Computed values

According to PBEsol, antiperovskite InLa₃C has a density of states within about 0.2 eV of the Fermi level of 0.747 states/eV per atom, a shear modulus (Hill average) of 36.49 GPa, a Young's modulus (Hill average) of 91.10 GPa, an elastic constant C11 of 111.4 GPa, an elastic constant C12 of 34.73 GPa and an elastic constant C44 of 35.32 GPa.
According to PBEsol, monoclinic AgNaO₂ (C2/m) (+1.5% shear strain between [010] and [100]) has a mean distance to the nearest neighbour of 2.097 Å, a shortest distance from Na to its first shell of neighbours of 2.387 Å and a longest distance from Na to its first shell of neighbours of 2.422 Å.